Zr3NbTe8 in R-3m, Al substituting for Nb, 1 in 4 | rev-vdW-DF2 | DOS near E_F (about ±0.4 eV): 0.437 states/eV per atom
(110) UAu2Al2 surface in Cmme, 4.3 Å thick | rVV10 (remark: not the ground state; doubtful: it includes the strain energy of another functional's geometry) | γ_surf: 1.3 J m-2
Ga2Al5P5As2 in Cm, neutral Al vacancy (VAl) (site 5 of 5), 28-atom supercell, referenced to the pure elements | MACE-MPA-0+D3(BJ) (machine-learned potential) | E_f: 3.5 eV
(100) Bi3Sb2Te2 surface in C2/m, 7.2 Å thick | GGA-PBEsol | vacuum work function: 3.9 eV